Calculated properties

Crystal; Case; Method; Remark; Result
SiGe (F-43m) with Mn on 1.56% of the Si sites (3.7×10²⁰ cm⁻³); ordered alloy, periodic array of neutral dopants, at the undoped r2SCAN lattice, no spin-orbit coupling; TASK on r2SCAN geometries; "not checked against measurements; its carriers are neither clearly free nor bound; the valence band edge is ill-defined"; "doping-induced shift of the lowest level of the split valence band edge (majority spin) -0.244 eV; majority-spin VB edge spectral weight in the lowest split component 54 %; majority-spin VB edge shift (doped − undoped), second-lowest split level 0.463 eV; share of the valence-band-edge spectral weight in its second-lowest split component (majority spin) 44 %"
amorphous In-Ga-Zn-O (In:Ga:Zn = 3:2:1); "In atom (bonded to 5 O; 3.32 Å from the defect) at an O vacancy with one H 2.9 Å away (charge -1; as H on metal; the missing O was bonded to 1 In, 1 Ga and 2 Zn; the metals nearest to the vacant site are Ga at 1.7 Å, In at 1.9 Å, Zn at 2.2 Å, Zn at 2.3 Å and In at 3.6 Å)"; HSE06 on r2SCAN geometries; "such values missed their lab check, which had only other elements; a learned potential made the glass; it may ionize in a larger cell; metals trap two of the electrons, and in HSE06 such forms are almost never as stable as charge +1"; QCC C_Q for In-115 -170 MHz
β-Si3N4(0001) with 6.0 NH2 and 6.0 NH per nm²; "band of the rock of NH2 bonded to two Si (one mode per cell) at the reacting site after the step N-MoF5* + NH3 → N-MoF4(NH2)* + HF (earlier: MoF6 binds at N-H and loses F as HF; one surface proton had also moved), 1.5 nm² cell"; r2SCAN+rVV10; "not checked against measurements; the product may have lower forms; less sure, as it couples to atoms that were held"; IR band intensity per simulation cell (electric field along the surface normal) 11 km/mol
cluster of 4 cobalt atoms on hydroxylated monoclinic HfO2(-111) with 2.3 terminal OH per nm² and 2.3 bridging OH per nm²; unreacted with the surface; r2SCAN+rVV10; this method missed its lab check; energy of the heaped or upright form relative to the flat-lying form 0.32 eV